NaCl-type ZrB: theory against experiment

Density
- calculated, r²SCAN+rVV10: 5.74 g/cm³
- calculated, PBEsol: 5.889 g/cm³
- calculated, PBE: 5.742 g/cm³
- calculated, r2SCAN: 5.72 g/cm³
- experiment: 6.7 g/cm³ (NaCl type, X-ray)

Resistivity at 300 K
- calculated, r2SCAN: 11.05 μΩ cm
- calculated, PBEsol: 9.872 μΩ cm
- experiment: 30 μΩ cm (fcc)

Lattice constant a
- calculated, PBE: 4.905 Å
- calculated, PBEsol: 4.862 Å
- experiment: 4.65 Å (face-centered cubic, X-ray diffraction)

Band gap
- calculated, PW91: 0.00 eV
- calculated, r2SCAN: 0.00 eV
- calculated, TPSS: 0.00 eV
- calculated, PBEsol: 0.00 eV
- calculated, revPBE: 0.00 eV
- calculated, PBE: 0.00 eV
- calculated, r²SCAN+rVV10: 0.00 eV
- calculated, LDA: 0.00 eV
- experiment: 0 eV (cubic, a metal, no gap)